Q: What does r²SCAN+rVV10 give for ordered WTe1.75S0.25 (space group Pm, no. 6) (remark: doubtful: it includes the strain energy of another functional's geometry)?
A: The mixing energy relative to WTe2 and WS2 in the Pmn21 structure is 37.66 meV atom⁻¹.